First-principles data

At the r2SCAN level, LuY2Pt (Pnma) (remark: the magnetic order is undecided) shows a net spin moment of 0.28 μB per atom.

According to r2SCAN+rVV10, ThCu₂Ge₂ (I4/mmm, #139) has a net spin moment of 0.00 μB per atom.

According to r2SCAN, Ba₄RhPdAg₂ (Pm, #6) has a net spin moment of 0.00 μB per atom.

According to r2SCAN, potassium hexafluoroantimonate (R3̄, #148) has a net spin moment of 0.00 μB per atom.

At the r2SCAN+D4 level, PtTe5 (C2/m) shows a net spin moment of 0.00 μB per atom.

According to r2SCAN+rVV10, ScTe₅ (Cmcm, #63) has a net spin moment of 0.00 μB per atom.

At the r2SCAN level, Ba₃AlSnF₅ (R3̄m, #166) shows a net spin moment of 0.00 μB per atom.

At the r2SCAN+rVV10 level, PbCdBr₃ (P3̄m1, #164) shows a net spin moment of 0.00 μB per atom.

According to r2SCAN, KBaCa₂Sb₂F (Cmcm, #63) has a net spin moment of 0.00 μB per atom.

According to r2SCAN+rVV10, lithium zirconium nitride (P3̄m1, #164) has a net spin moment of 0.00 μB per atom.

At the r2SCAN level, KLi5O3 (P4/nmm) shows a net spin moment of 0.00 μB per atom.

According to r2SCAN+U, Sr₂MnFeO₆ (R3̄m, #166) has a net spin moment of 0.00 μB per atom.

According to PBE, Cs2Lu4Rh11 (P-3m1) has a net spin moment of 0.00 μB per atom.

According to r2SCAN, Ni₄GeP (Pmc2₁, #26) has a net spin moment of 0.00 μB per atom.

According to r2SCAN, Mg₂Pt (I4/mcm, #140) has a net spin moment of 0.00 μB per atom.

At the r2SCAN+rVV10 level, Li₈HgCd₃Cl₁₆ (Pmmm, #47) shows a net spin moment of 0.00 μB per atom.